compound & symmetry & case & theory & remark & result & experiment \\
\hline
TlHCl$_{2}$ & P2$_{1}$/m, monoclinic & sheet, thickness of 2 layers & HSE06 & - & ionization potential 7.3 eV & - \\
Pb3Sn2S2Te3 & Cm & (010) surface, 6.5 Å film & r2SCAN & - & ionization potential 4.5 eV & - \\
RhTiP & P$\bar{6}$2m, hexagonal & - & HSE06 & - & density of states N(E) averaged over approximately E$_{F}$ ± 0.2 eV 0.312 states/eV per atom & - \\
Fe5AlSi4 & P4/mmm & - & PBEsol+SOC & - & density of states N(E) averaged over approximately E$_{F}$ ± 0.2 eV 0.351 states/eV per atom & - \\
ordered ZrZnGa$_{0.5}$Al$_{0.5}$ & P$\bar{6}$m2, hexagonal & (11$\bar{2}$0) surface, 6.4 Å thin film & PET-MAD-S 1.6 (machine-learned potential) & - & surface energy σ 1.7 J m-2 & - \\
La2MoO6 & P21/c & neutral Mo-on-La antisite, 36-atom cell & HSE06 & - & average outward breathing displacement of the defect's nearest neighbours -0.144 Å; greatest distance moved by any host atom 0.495 Å & - \\
AlSiP$_{3}$ & Pnma, orthorhombic & (001) surface, 12.1 Å thin film & r2SCAN & - & average nearest-neighbor distance ⟨d$_{NN}$⟩ 2.240 Å; distance between the top and bottom atomic planes of the slab 10.77 Å; shortest interatomic distance d$_{min}$ 2.108 Å & - \\
InZr$_{4}$SiC$_{2}$ & P$\bar{6}$m2, hexagonal & - & HSE06 & - & theoretical band gap E$_{g}$ 0.0 eV & - \\
CaF2 & Fm-3m & Cd substituting for Ca, 1 in 16 & HSE06 & - & theoretical maximum bandgap in the neighbourhood of the Fermi energy 8.352 eV; theoretical occupied-unoccupied gap 8.352 eV & undoped CaF2 (fluorite, Fm-3m): band gap 12.2 eV (low temperature) \\
Ni$_{3}$W$_{4}$ & Cm, monoclinic & - & WC & doubtful: it includes the strain energy of another functional's geometry & E$_{form}$ 0.2 eV/atom & - \\
In$_{2}$NiTe$_{4}$ & I$\bar{4}$, tetragonal & Ni-site Fe (Fe$_{\mathrm{Ni}}$), 1 out of 5 & PBEsol+DMFT & - & largest paramagnetic-state d-shell local moment at long times 3.168 Bohr magnetons; max. instantaneous d moment 3.248 Bohr magnetons & - \\
TiPtSe4 & C2/m & sheet, 3 layers & optB88-vdW & - & EA 5.0 eV & - \\
SnCo$_{8}$ & I4/mmm, tetragonal & - & HSE06 & - & density of states N(E) averaged over approximately E$_{F}$ ± 0.2 eV 0.372 states/eV per atom; DOS spin polarization near E$_{F}$ -39.05 %; highest spin magnetic moment among all atomic sites 1.922 Bohr magnetons & - \\
CoZr$_{2}$Sc & Pnma, orthorhombic & - & MACE-MPA-0 (machine-learned potential) & - & Hill shear modulus 33.88 GPa; VRH Young's modulus 89.77 GPa; ν$_{H}$ 0.325; polycrystalline longitudinal sound velocity 4.715 km s⁻¹; transverse elastic wave velocity in the polycrystal 2.403 km s⁻¹; Debye temperature from elastic constants 294.1 K & - \\
NaCsTe & P4/nmm, tetragonal & - & GLLB-SC & - & theoretical direct band gap 4.629 eV & - \\
ZrPS & P4/nmm & - & HSE06 & - & theoretical band gap E$_{g}$ 0.0 eV & - \\